Computed values

* K2BaThS4 (P2/m), neutral Ba interstitial, 32-atom cell: DD-RSH-CAM (remark: doubtful: a hybrid seldom loses a moment, so this one has probably kept a false state from its start) theoretical maximum gap around the Fermi energy 3.167 eV, total spin magnetic moment of the cell 0.000 μB, highest spin magnetic moment among all atomic sites 0.002 μB
* AlGa$_2$Ag$_3$Se$_6$ (#82): HSE theoretical maximum gap around the Fermi energy 1.695 eV, theoretical occupied-unoccupied gap 1.695 eV
* Li3HTeO4 (P21/m): HSE06+D3(BJ) theoretical maximum gap around the Fermi energy 5.016 eV, theoretical occupied-unoccupied gap 5.016 eV
* Bi$_2$ZnBa$_2$ (#15), indium-for-zinc substitution, substitution level 1/6: HSE theoretical maximum gap around the Fermi energy 0.376 eV, theoretical occupied-unoccupied gap 0.000 eV